{"compound": "TlCuCoWO6", "space_group": "No. 2", "method": "r²SCAN+U", "magnetic moment [μB/atom]": 0.00}